DFT results

We ran r²SCAN+rVV10//rev-vdW-DF2 on the reaction CH3C(O)CHCCH* → CH3CCHCCH* + O* on Al/Ir-terminated IrAl(110) (remark: the same calculation in rev-vdW-DF2 missed its lab check) and found that its intrinsic activation energy of the surface step, from the adsorbed reactant is 1.10 eV.

When the dissociation of adsorbed CH3CNC into adsorbed CH2CNC and H on Rh(111) is calculated with RPBE//rev-vdW-DF2, the intrinsic activation energy of the surface step, from the adsorbed reactant is 0.91 eV.

We ran optB88-vdW//rev-vdW-DF2 on the dissociation of adsorbed BHN(CH3)2 into adsorbed BN(CH3)2 and H on Mo(110) (remark: the same calculation in rev-vdW-DF2 missed its lab check) and found that its intrinsic activation energy of the surface step, from the adsorbed reactant is 0.36 eV.

We ran RPBE//rev-vdW-DF2 on the reaction BC* → B* + C* on Si-terminated TaSi2(10-12) and found that its intrinsic activation energy of the surface step, from the adsorbed reactant is 1.55 eV.

When the reaction OH* → H* + O* on Al-terminated γ-TiAl(110) is calculated with rev-vdW-DF2 (remark: this method missed its lab check), the intrinsic activation energy of the surface step, from the adsorbed reactant is 0.52 eV.

We ran optB88-vdW//rev-vdW-DF2 on CH2 dissociation to CH + H on Ir(111) with 7.8 preadsorbed CH per nm² (A = 1.03 nm²) (remark: the same calculation in rev-vdW-DF2 missed its lab check on clean surfaces' barriers) and found that its intrinsic activation energy of the surface step, from the adsorbed reactant is 0.40 eV and its ETS − E(separately adsorbed products) is 0.54 eV.

When SiF2CH3* dissociation to CH3* + SiF2* on Si-terminated MoSi2(112) (tetragonal phase) is calculated with RPBE//rev-vdW-DF2 (remark: only an estimate, as no saddle converged), the intrinsic activation energy of the surface step, from the adsorbed reactant is 1.19 eV.

When the dissociation of adsorbed CHCHCHCC into adsorbed CHCHCH and C2 on the Si-terminated CoSi2(111) surface precovered with 16.1 silicon atoms per nm² (A = 1.12 nm²) is calculated with RPBE//rev-vdW-DF2 (remark: the surface itself rearranges), the intrinsic activation energy of the surface step, from the adsorbed reactant is 1.64 eV and the TS energy shift, covered minus clean surface, gas-referenced is 1.13 eV.

We ran rev-vdW-DF2 on SiH3SiH dissociation into SiH3 and SiH on the Ni-terminated (100) surface of δ-Ni2Si (lattice axes b < a < c) (remark: this method missed its lab check) and found that its intrinsic activation energy of the surface step, from the adsorbed reactant is 0.26 eV.

We ran r²SCAN+rVV10//rev-vdW-DF2 on the elementary step CH* -> C* + H* on the Ni(111) surface (remark: the same calculation in rev-vdW-DF2 missed its lab check) and found that its intrinsic activation energy of the surface step, from the adsorbed reactant is 1.27 eV.

We ran r²SCAN+rVV10//rev-vdW-DF2 on the reaction CH3NCH* → CH3N* + CH* on Al/Rh-terminated RhAl(110) (remark: the same calculation in rev-vdW-DF2 missed its lab check) and found that its intrinsic activation energy of the surface step, from the adsorbed reactant is 1.60 eV.

When the dissociation of adsorbed CH2NH2 into adsorbed CH2NH and H on Ru(10-15) is calculated with rev-vdW-DF2 (remark: this method missed its lab check), the intrinsic activation energy of the surface step, from the adsorbed reactant is 1.06 eV.

When the reaction Al(N(CH3)2)(Me-amd)* → Al(Me-amd)* + N(CH3)2* on Al/Ni-terminated NiAl(110) (Me-amd: N,N'-dimethylacetamidinate) is calculated with r²SCAN+rVV10//rev-vdW-DF2 (remark: the same calculation in rev-vdW-DF2 missed its lab check), the intrinsic activation energy of the surface step, from the adsorbed reactant is 1.11 eV.

We ran optB88-vdW//rev-vdW-DF2 on the TiSi(210) surface reaction SiBrCH3* → SiCH3* + Br* (Si-terminated slab, cell edges b < c < a) (remark: the same calculation in rev-vdW-DF2 missed its lab check) and found that its intrinsic activation energy of the surface step, from the adsorbed reactant is 0.18 eV.

When Ta(CH3O)N* + CH3OH* formation from Ta(CH3OH)(CH3O)N* on the (10-11) plane of ε-TaN with a terminating N layer is calculated with rev-vdW-DF2 (remark: this method missed its lab check; the barrier may be far too high, as the path may not begin at the reactant's lowest pose), the intrinsic activation energy of the surface step, from the adsorbed reactant is 0.70 eV.

We ran rev-vdW-DF2 on the decomposition of surface-bound Nb(CH3)3Cl to surface-bound Nb(CH3)2Cl and CH3 on silicon-terminated NbSi2(10-12) (remark: this method missed its lab check; the path may rise further; the barrier may be too low, as DFT didn't follow the whole path; only an estimate, as no saddle converged) and found that its intrinsic activation energy of the surface step, from the adsorbed reactant is 0.05 eV.

We ran r²SCAN+rVV10//rev-vdW-DF2 on the reaction Ti(CH3CH(CH3)O)4(NH)* → Ti(CH3CH(CH3)O)4* + NH* on N/Ti-terminated TiN(100) (remark: the same calculation in rev-vdW-DF2 missed its lab check; the barrier may be too low, as DFT didn't follow the whole path) and found that its intrinsic activation energy of the surface step, from the adsorbed reactant is 1.79 eV.

We ran rev-vdW-DF2 on the dissociation of adsorbed CH3NCH2 into adsorbed CH3NCH and H on W(110) (remark: this method missed its lab check) and found that its intrinsic activation energy of the surface step, from the adsorbed reactant is 0.27 eV and its TS energy vs. gas-phase reactant is -2.55 eV.

When the reaction Ti(CH3)Cl3* → Ti(CH2)Cl3* + H* on Si-terminated C54-TiSi2(111) is calculated with r²SCAN+rVV10//rev-vdW-DF2 (remark: the same calculation in rev-vdW-DF2 missed its lab check), the intrinsic activation energy of the surface step, from the adsorbed reactant is 0.96 eV and the TS energy vs. gas-phase reactant is -0.12 eV.

When the reaction Al(Me-amd)(CH3)* → Al(Me-amd)* + CH3* on Al-terminated θ-CuAl2(001) (Me-amd: N,N'-dimethylacetamidinate) is calculated with rev-vdW-DF2 (remark: this method missed its lab check; the barrier may be too low, as DFT didn't follow the whole path), the intrinsic activation energy of the surface step, from the adsorbed reactant is 1.22 eV.

When the elementary step CF3C(O)2CHC(O)CF(O)O* + * → CF3C(O)2CHCO* + OCFO* on Cu(111) is calculated with RPBE//rev-vdW-DF2, the intrinsic activation energy of the surface step, from the adsorbed reactant is 0.34 eV.

When PO_ads → O_ads + P_ads on RuAl(100), Al-terminated is calculated with r²SCAN+rVV10//rev-vdW-DF2 (remark: the same calculation in rev-vdW-DF2 missed its lab check), the intrinsic activation energy of the surface step, from the adsorbed reactant is 0.51 eV.

We ran RPBE//rev-vdW-DF2 on decomposition of surface-bound CN to atomic C and N on the aluminum-terminated (110) facet of Al3Ta and found that its intrinsic activation energy of the surface step, from the adsorbed reactant is 1.58 eV.

We ran rev-vdW-DF2 on the reaction SiI2* → SiI* + I* on Ni/Si-terminated NiSi(010) (axes b < a < c) (remark: this method missed its lab check) and found that its intrinsic activation energy of the surface step, from the adsorbed reactant is 0.19 eV and its TS energy vs. gas-phase reactant is -2.93 eV.

We ran r²SCAN+rVV10//rev-vdW-DF2 on RuSi(110) (CsCl type, Ru/Si-terminated): cyclo[CH2CH2CH2CH2CHCH]* → cyclo[CH2CH2CH2CHCHCH]* + H* (remark: the same calculation in rev-vdW-DF2 missed its lab check) and found that its intrinsic activation energy of the surface step, from the adsorbed reactant is 0.88 eV and its TS energy vs. gas-phase reactant is -0.15 eV.

When the reaction HF* → F* + H* on Co/Si-terminated CoSi(100) is calculated with optB88-vdW//rev-vdW-DF2 (remark: the same calculation in rev-vdW-DF2 missed its lab check), the intrinsic activation energy of the surface step, from the adsorbed reactant is 0.50 eV and the TS energy vs. gas-phase reactant is 0.22 eV.

We ran optB88-vdW//rev-vdW-DF2 on the reaction SiO* → O* + Si* on Si-terminated Mo5Si3(110) (remark: the same calculation in rev-vdW-DF2 missed its lab check) and found that its intrinsic activation energy of the surface step, from the adsorbed reactant is 0.46 eV and its TS energy vs. gas-phase reactant is -1.79 eV.

When the surface reaction CHOH(ads) → CH(ads) + OH(ads) on Mo/N-terminated β-Mo2N(001) is calculated with rev-vdW-DF2 (remark: this method missed its lab check; the program warned about an electronic state; the saddle has no imaginary mode on a rigid slab), the intrinsic activation energy of the surface step, from the adsorbed reactant is 0.19 eV.

We ran RPBE//rev-vdW-DF2 on the decomposition SiHCl3* → SiCl3* + H* over Si-terminated PtSi(011), indexed with b < a < c (remark: the reactant is unbound in this method, so this means little) and found that its intrinsic activation energy of the surface step, from the adsorbed reactant is 0.34 eV.

We ran rev-vdW-DF2 on the reaction CH3C(N)NCH(CH)CH2* → CH3C(N)N* + CH2CHCH* on Al/Co-terminated CoAl(110) (remark: this method missed its lab check) and found that its intrinsic activation energy of the surface step, from the adsorbed reactant is 0.64 eV.